Computed values

GaAlIn2N3As in Cm; OFR2 (remark: doubtful: it includes the strain energy of another functional's geometry); energy of mixing ΔE_mix (reference states: In2Ga2N3As and In2Al2N3As, both in space group Cm) 1.340 meV atom⁻¹